Calculated properties

## hcp aluminum, substitutional Li (Li_Al), 1 in 36
r2SCAN meta-GGA results
remark: doubtful
density of states within about 0.4 eV of the Fermi level: 0.352 states/eV per atom

## TiTaAlC [P-6m2], Mn substitutional on Ti (Mn_Ti), 1 in 8
r2SCAN+rVV10 results
density of states within about 0.4 eV of the Fermi level: 0.335 states/eV per atom
spin polarisation near the Fermi level: 6.14 %
net spin moment of the cell: 3.071 μB
largest spin moment on one atom: 3.052 μB

## HfNi3Zn2 [P-3m1], Cu substitutional on Zn (Cu_Zn) (next to 3 Hf, 8 Ni and 3 Zn), 1 in 12
HSE06 hybrid DFT results
density of states within about 0.4 eV of the Fermi level: 0.446 states/eV per atom

## ordered PtSe1.6Te0.4 [P3m1], Sb substitutional on Se (Sb_Se) (site 5 of 8), 1 in 24
DFT (PBEsol) results
density of states within about 0.4 eV of the Fermi level: 0.312 states/eV per atom

## Sr2CaPd4Sb3 [P-4m2], neutral Sb-site vacancy (V_Sb) (5-fold site), 30-atom cell
OFR2 results
density of states within about 0.4 eV of the Fermi level: 0.470 states/eV per atom

## YWC2 [Pnma], S substituting for C (next to 2 W), 1 in 16
DFT (PBEsol) results
density of states within about 0.4 eV of the Fermi level: 0.310 states/eV per atom

## Si11C [P-4m2], neutral Cu in an interstitial position (Cu_i), 48-atom cell
vdW-DF3-opt2 results
density of states within about 0.4 eV of the Fermi level: 0.116 states/eV per atom

## CsCl-type cobalt monosilicide, W substitutional on Co (W_Co), 3.7% W
r2SCAN meta-GGA results
density of states within about 0.4 eV of the Fermi level: 0.362 states/eV per atom
spin polarisation near the Fermi level: -39.53 %
net spin moment of the cell: 23.23 μB
largest spin moment on one atom: 0.974 μB

## indium bismuthide [P4/nmm]
HSE06 hybrid DFT results
density of states within about 0.4 eV of the Fermi level: 0.252 states/eV per atom

## Mo10B4AsP [I422]
r2SCAN+SOC results
density of states within about 0.4 eV of the Fermi level: 0.633 states/eV per atom
energy of mixing from Mo5B2P and Mo5B2As in the I4/mcm structure: 1.227 meV/atom

## Ba2NiO4 [I4/mmm], neutral Ni vacancy, 35-atom cell
HSE06 hybrid DFT results
density of states within about 0.4 eV of the Fermi level: 0.151 states/eV per atom
spin polarisation near the Fermi level: -77.87 %
net spin moment of the cell: 4 μB
largest spin moment on one atom: 0.862 μB

## Zr5C3Sn2 [P-1], neutral Zr-site vacancy (V_Zr) (site 3 of 3), 30-atom cell
HISS results
density of states within about 0.4 eV of the Fermi level: 0.259 states/eV per atom

## CaMgNiGe2 [I-4m2], Sr substitutional on Ca (Sr_Ca), 1 in 5
HSE06 hybrid DFT results
density of states within about 0.4 eV of the Fermi level: 0.348 states/eV per atom

## Ca5Sn3H [Fmmm]
r2SCAN meta-GGA results
density of states within about 0.4 eV of the Fermi level: 0.451 states/eV per atom

## Nb3S4 [P63/m], Ag substitutional on Nb (Ag_Nb), 1 in 12
DFT (PBEsol) results
density of states within about 0.4 eV of the Fermi level: 0.412 states/eV per atom

## pyrite-type palladium diselenide, Zn substitutional on Pd (Zn_Pd), 1 in 8
TASK results
density of states within about 0.4 eV of the Fermi level: 0.509 states/eV per atom

## SrIr2GaSn [P4/nmm], neutral Ir-site vacancy (V_Ir) (4-fold site), 30-atom cell
r2SCAN meta-GGA results
density of states within about 0.4 eV of the Fermi level: 0.474 states/eV per atom

## ordered Cu3In0.5Ga0.5 [P-6m2], neutral Cu-site vacancy (V_Cu) (site 1 of 2), 24-atom cell
HISS results
density of states within about 0.4 eV of the Fermi level: 0.250 states/eV per atom

## GaAl5 [P-3m1], neutral antisite Al on the Ga sublattice (Al_Ga), 24-atom cell
SCAN results
density of states within about 0.4 eV of the Fermi level: 0.392 states/eV per atom

## Ti3NbN [R-3m], vanadium substitutional on Nb, 1 in 7
DFT-LDA results
density of states within about 0.4 eV of the Fermi level: 0.731 states/eV per atom

## CoPt9Ni2 [P4/mmm], neutral Co-on-Ni antisite, 48-atom cell
r2SCAN meta-GGA results
density of states within about 0.4 eV of the Fermi level: 1.027 states/eV per atom
spin polarisation near the Fermi level: -32.44 %
net spin moment of the cell: 26.7 μB
largest spin moment on one atom: 2.296 μB

## La4Si2Sb [I-42d]
HISS+SOC results
density of states within about 0.4 eV of the Fermi level: 0.598 states/eV per atom

## SrFe2PAs [I4mm]
HSE06 hybrid DFT results
density of states within about 0.4 eV of the Fermi level: 0.299 states/eV per atom

## infinite-layer SrCuO2 [P4/mmm], In substitutional on Cu (In_Cu), 1 in 8
r2SCAN+rVV10 results
remark: doubtful: the cells may be in different spin or electronic states, so their differences needn't come from the stated change
density of states within about 0.4 eV of the Fermi level: 0.155 states/eV per atom

## TaW5Mo3 [P-1], Hf substituting for Ta, 1 in 4
HISS results
density of states within about 0.4 eV of the Fermi level: 0.311 states/eV per atom

## Ti4CuGaN2 [P-6m2], neutral Cu interstitial, 32-atom cell
HSE06 hybrid DFT results
density of states within about 0.4 eV of the Fermi level: 0.407 states/eV per atom

## nine-layer rhombohedral barium ruthenate, Cd substitutional on Ru (Cd_Ru) (site 2 of 2), 1 in 6
DFT (PBEsol) results
density of states within about 0.4 eV of the Fermi level: 0.603 states/eV per atom

## Ta2Mo5 [R-3m]
DFT (PBEsol) results
density of states within about 0.4 eV of the Fermi level: 0.493 states/eV per atom

## Zr5FeSb3 [P63/mcm], Bi substituting for Sb, 1 in 12
DFT (PBEsol) results
density of states within about 0.4 eV of the Fermi level: 0.730 states/eV per atom
spin polarisation near the Fermi level: -4.92 %

## Ag4Au4Al [Cm]
r2SCAN+D3(BJ)-ATM+SOC results
density of states within about 0.4 eV of the Fermi level: 0.284 states/eV per atom

## Hf3Si2 [P4/mbm]
DFT-LDA results
density of states within about 0.4 eV of the Fermi level: 0.677 states/eV per atom

## CaMg2Rh [Pnma]
HSE06 hybrid DFT results
density of states within about 0.4 eV of the Fermi level: 0.417 states/eV per atom